crystal; symmetry; method; N_4d(E_F) of Ru in states/(eV·Ru atom); N_2p(E_F) of B in states/(eV·B atom)
MgRuB; Cmcm; r²SCAN; 0.42; 0.25